SOGGA11 predicts that S2SeY2 (space group C2/m, No. 12) has an average volume per atom of 27.8 Å³ per atom.